According to vdW-DF2, the (100) surface plane of Fe₂PtNi (I4̄m2) (5.5 Å thick film) has an average DOS within approximately ±0.2 eV of the Fermi level of 1.036 states/eV per atom, a near-EF spin polarization of -66.94 % and a largest single-site spin moment (m_max) of 3.015 μB.
At the PBEsol level, the (101) surface plane of BaMg₃La₂ (P4/mmm) (11.4 Å thick film) shows an average DOS within approximately ±0.2 eV of the Fermi level of 1.231 states/eV per atom.
According to PBEsol, a (001)-cut slab of HfAg (about 13 Å thick, with zirconium in place of the outermost hafnium) has an average DOS within approximately ±0.2 eV of the Fermi level of 0.995 states/eV per atom.
At the r2SCAN+rVV10 level, MgTi₄N₅ (Immm) shows an average DOS within approximately ±0.2 eV of the Fermi level of 0.311 states/eV per atom.
According to MS0, the (112̄0) surface plane of Ba₂Pt₂Al (R3̄m) (8.7 Å thick film) has an average DOS within approximately ±0.2 eV of the Fermi level of 0.718 states/eV per atom.
According to r²SCAN, tetragonal U₃Si has an average DOS within approximately ±0.2 eV of the Fermi level of 1.861 states/eV per atom.
According to PBEsol, the (101̄1) surface plane of Sc₄HfAl₂ (R3̄m) (8.2 Å thick film) has an average DOS within approximately ±0.2 eV of the Fermi level of 1.629 states/eV per atom.
According to LDA, the (101) surface plane of Zr₄CoPd (P4/mcc) (8.2 Å thick film) has an average DOS within approximately ±0.2 eV of the Fermi level of 1.167 states/eV per atom.
According to r²SCAN, the (001) surface plane of CaGaAl₂ (Pnma) (16.9 Å thick film) (remark: doubtful) has an average DOS within approximately ±0.2 eV of the Fermi level of 0.324 states/eV per atom.
According to TM, the (101̄1) surface plane of V₃Ru₂Ga₂ (R3̄m) (3.6 Å thick film) has an average DOS within approximately ±0.2 eV of the Fermi level of 1.246 states/eV per atom.
According to HSE06, the (111) surface plane of Mg₂Sc₆N (Fm3̄m) (10.4 Å thick film) has an average DOS within approximately ±0.2 eV of the Fermi level of 0.850 states/eV per atom.
According to WC, the (100) surface plane of Pd₃Ag₄ (Immm) (4.2 Å thick film) (remark: doubtful) has an average DOS within approximately ±0.2 eV of the Fermi level of 0.542 states/eV per atom.
According to rMS-RPBEl, the (001) surface plane of TiV₅W₆ (Immm) (19.5 Å thick film) has an average DOS within approximately ±0.2 eV of the Fermi level of 0.984 states/eV per atom.
According to r2SCAN+rVV10, the (001) surface of NiTi (Pnma) (10.1 Å film) has an average DOS within approximately ±0.2 eV of the Fermi level of 0.986 states/eV per atom.
According to rVV10, ZrNiBi (Cmcm) has an average DOS within approximately ±0.2 eV of the Fermi level of 0.642 states/eV per atom.
At the HSE06+D3(BJ) level, FeRhSe₂ (P4̄m2) shows an average DOS within approximately ±0.2 eV of the Fermi level of 0.293 states/eV per atom and an average Fermi velocity of 5.695 10⁵ m/s.